Computed values

When the (11-20) surface plane of Zn2SeTe in P3m1, #156 (thickness t = 4.1 Å) is calculated with HSE06@PBE, the IP is 6.34 eV.